First-principles data

r2SCAN+rVV10 with HSE06 band edges predicts that the point defect V(H) in TlLiHPO3 (C2, monoclinic) has a ZPL for capture of a valence-band hole (initial charge state -1) of 2.90 eV, a Franck-Condon shift dFC for capture of a hole by a center of charge -1 of 1.33 eV, a mean energy of the phonons coupled to hole capture by a centre of charge -1 of 68 meV, a classical hole capture barrier (q = -1) of 0.47 eV, a PL band maximum ħω_max for radiative capture of a VBM hole in charge state -1 of 1.58 eV and an emission bandwidth at room temperature for hole capture by a center of charge -1 of 0.76 eV.
r2SCAN meta-GGA gives a (001)-oriented surface of ZnSiAsP (I212121, orthorhombic) (outermost layer a half layer of As, subsurface ZnSi) a Δz of surface As (positive away from the slab center) of 0.11 Å.
r2SCAN+rVV10 predicts that a randomly substituted solid solution of ZrSe2.667S0.333 (P21/m, monoclinic) has a cell volume per atom of 23.8 Å3/atom.
HSE06 hybrid DFT predicts that the (010) surface of CuMgInTe3 (Cm) (ending in CuMgInTe3 over CuMgInTe3, from the bulk band edges) has an ionisation energy of 5.31 eV.
r2SCAN with HSE06 band edges gives the point defect Al(Cu) in Al2CuAgO4 (P-6m2, hexagonal) (remark: further charges may be stable) a (2+/+) level relative to the valence band maximum of 1.08 eV, a (2+/+) level's depth below the conduction band minimum of 1.26 eV, a (+/0) level relative to the valence band maximum of 1.76 eV and a (+/0) level's depth below the conduction band minimum of 0.58 eV.
DD-RSH-CAM gives As on Hf's site in HfO2 (Pca21) a (+/-) level relative to the valence band maximum of 3.24 eV and a (+/-) level's depth below the conduction band minimum of 3.95 eV.
HSE06 hybrid DFT predicts that a randomly substituted solid solution of SrAgxCu1−xAs (x = 0.75) (P63/mmc, hexagonal) has a calculated band gap bowing parameter of -0.16 eV.
r2SCAN meta-GGA gives the (010) surface of Hf2ZrN (Cmmm) (ending in Hf over ZrN) a work function φ of 3.52 eV.
r2SCAN with HSE06 band edges predicts that the point defect Sb(Sn) in SnHf3Sr4O12 (P-1, triclinic) has a (+/-) level relative to the valence band maximum of 4.32 eV and a (+/-) level's depth below the conduction band minimum of 1.61 eV.
r2SCAN meta-GGA gives As(Si)–C(i) in diamond cubic silicon a binding energy for (As(Si)-C(i))^+ from As(Si)^+ + C(i)^0 (positive means attraction) of 0.20 eV and a binding energy for (As(Si)-C(i))^0 from As(Si)^+ + C(i)^- (positive means attraction) of 0.46 eV.
r2SCAN meta-GGA predicts that a (001)-oriented surface of Al2Ca6O (C2/m, monoclinic) (outermost layer Ca, subsurface Al) has a Δz of surface Ca (positive away from the slab center) of 0.19 Å.
r2SCAN meta-GGA gives a (10-11)-oriented surface of potassium hexahydroxoplumbate(IV) (R-3, rhombohedral) (outermost layer H, subsurface O) a directionally averaged tensile surface stress of 0.1 N/m.